DFT results

r2SCAN+SOC gives a Mo_Ta center (site 1 of 3) in Ta₅In (C2/m, No. 12) (1 in 20) (remark: doubtful: it includes the strain energy of another functional's geometry) an energy of substitution of -0.07 eV.
HSE predicts that a Sc_Ga center in α-AgGaO₂ (1 in 7) has an energy of substitution of -4.12 eV.
GGA-PBEsol predicts that a Hf_Nb center in NbFe₄Rh (F-43m, No. 216) (1 in 4) has an energy of substitution of -0.37 eV.
optPBE-vdW predicts that an O_N center in CaCo₂Si₂N (I4/mmm, No. 139) (1 in 5) (remark: doubtful: it includes the strain energy of another functional's geometry) has an energy of substitution of -2.25 eV.
r2SCAN+rVV10 predicts that a Sr_Y center in YFeC (P4₂/mmc, No. 131) (1 in 8) has an energy of substitution of 2.21 eV.
HSE predicts that N substituting for O (site 1 of 3) in ScAg3As2O8 (C2/m) (1 in 16) has an energy of substitution of 4.60 eV.
PET-OMat-S (machine-learned potential) predicts that a Pt_Rh center in a sheet of RhAlCl₆ (1 in 4) has an energy of substitution of 1.28 eV.
r2SCAN+rVV10 predicts that Ge substituting for C (site 3 of 3) in Cu2C3S3 (P-1) (1 in 12) (remark: doubtful: it includes the strain energy of another functional's geometry) has an energy of substitution of 2.32 eV.